Simulation summary

DFT-r2SCAN run on Sc3Co2Ru in P4/mmm finished: wavelength (dip in reflectance) = 620 nm, reflectance (dip in reflectance) = 44 %
DFT-r2SCAN run on tetragonal Ga8 Rh1 Sc2 in P4/mmm, No. 123 finished: wavelength (dip in reflectance) = 740 nm, reflectance (dip in reflectance) = 59 %
DFT-r2SCAN run on monoclinic Ga1 P2 Se3 Y6 in C2/m, No. 12 finished: wavelength (dip in reflectance) = 540 nm, reflectance (dip in reflectance) = 24 %
DFT-r2SCAN run on MgCu6Si2 in P4/mmm finished: wavelength (dip in reflectance) = 400 nm, reflectance (dip in reflectance) = 51 %
DFT-r2SCAN run on orthorhombic La1 Ni1 Os1 in Imma, No. 74 finished: wavelength (dip in reflectance) = 440 nm, reflectance (dip in reflectance) = 51 %
DFT-r2SCAN run on orthorhombic Ti1 W1 Zr1 in Imma, No. 74 finished: wavelength (dip in reflectance) = 670 nm, reflectance (dip in reflectance) = 55 %
DFT-r2SCAN run on orthorhombic B6 La3 Ru8 in Fmmm, No. 69 finished: wavelength (dip in reflectance) = 560 nm, reflectance (dip in reflectance) = 42 %
DFT-r2SCAN run on hexagonal Ni1 Sr1 Zn1 in P-6m2, No. 187 finished: wavelength (dip in reflectance) = 510 nm, reflectance (dip in reflectance) = 53 %